Computed values

We ran HSE06 with spin-orbit coupling on Sb$_{2}$Te (P2$_{1}$/m) and found that its separation of the Weyl points nearest the Fermi level by HSE06 is 0.00 Å⁻¹ and its log10 of the conduction electrons per cm³ at 300 K by HSE06 is 20.0.